| crystal | symmetry | method | remark | mixing energy relative to TiCo and TiNi in the Cmcm structure [meV per atom] |
|---|---|---|---|---|
| Co3NiTi4 | Amm2, No. 38 | r2SCAN meta-GGA | doubtful: the cell and its end members may not have kept one structure | 17.58 |
| CoNi3Ti4 | Amm2, No. 38 | r2SCAN meta-GGA | doubtful: the cell and its end members may not have kept one structure | 13.28 |
| CoNiTi2 | Amm2, No. 38 | DFT (PBEsol) | doubtful: the cell and its end members may not have kept one structure | 11.89 |